- monoclinic FeNbO₄ (space group C2/m, no. 12): r²SCAN+U maximum magnetic moment on an individual atom 4.01 μ_B, μ_0M_s 0.00 T, energy advantage of parallel spin alignment over the best alternative arrangement -16.5 meV per magnetic atom
- LiVF3 (space group R3c): HSE06 Eg (HSE06) 3.77 eV